Simulation summary

monazite-type bismuth phosphate [No. 14]
functional: GGA-PBEsol
mean distance between the phosphorus site and the 4 closest atoms: 1.561 angstrom

InGa$_{2}$AlP$_{4}$ [No. 8]
functional: DFT-LDA
mean distance between the phosphorus site and the 4 closest atoms: 2.391 angstrom

In$_{7}$GaPSb$_{7}$ [No. 8]
functional: GGA-PBEsol
mean distance between the phosphorus site and the 4 closest atoms: 2.576 angstrom

In$_{2}$GaP$_{3}$ [No. 9]
functional: GGA-PBE
mean distance between the phosphorus site and the 4 closest atoms: 2.516 angstrom

In$_{3}$Ga$_{2}$AlP$_{6}$ [No. 8]
functional: r²SCAN
mean distance between the phosphorus site and the 4 closest atoms: 2.461 angstrom

KCrP$_{2}$O$_{7}$ [No. 5]
functional: GGA-PBEsol
mean distance between the phosphorus site and the 4 closest atoms: 1.555 angstrom

In$_{5}$AlP$_{6}$ [No. 8]
functional: r²SCAN
mean distance between the phosphorus site and the 4 closest atoms: 2.525 angstrom

InAl3P4 [Pm]
functional: r²SCAN
mean distance between the phosphorus site and the 4 closest atoms: 2.416 angstrom

In$_{2}$GaSb$_{2}$P [No. 8]
functional: GGA-PBE
mean distance between the phosphorus site and the 4 closest atoms: 2.564 angstrom

GaAlP$_{2}$ [No. 8]
functional: GGA-PBEsol
mean distance between the phosphorus site and the 4 closest atoms: 2.362 angstrom

In$_{5}$GaP$_{6}$ [No. 8]
functional: GGA-PBE
mean distance between the phosphorus site and the 4 closest atoms: 2.549 angstrom

In2GaAlP4 [Cm]
functional: r²SCAN
mean distance between the phosphorus site and the 4 closest atoms: 2.461 angstrom